Calculated properties

## HgCdSn2Sb4 [I-4, tetragonal]
rev-vdW-DF2 results
formation energy: 0.05 eV per atom